compound	symmetry	case	functional	remark	change in the relaxed work of separation per Re atom (its segregation energy from the crystal to the new surface, negative if it embrittles) [eV]	relative change in the relaxed work of separation (from the pure crystal's) [%]
Co	P6₃/mmc, No. 194	cleavage fracture on a (0001) plane decorated with Re_Co substitutional defects, Γ_Re = 4.78 nm⁻² (1 per 4 primitive 2D cells), cell charge q = 0, cleaved between atomic planes spaced by 1.98 Å	PBEsol	this method missed its lab check	0.33	5.0